Crystal  Space group  Theory  Orientationally averaged effective hole mass (harmonic average) [m_e]  Largest local spin magnetic moment μ_spin [Bohr magnetons]
BaRhAsO6  P-31c  r2SCAN meta-GGA  1.882  1.064